DFT results

amorphous Si–N–H (32 at.% Si, 18 at.% N and 50 at.% H, mass density 1.859 g cm⁻³) was studied in DFT (r2SCAN) (remark: a learned potential made the glass), where its static dielectric constant equals 5.99.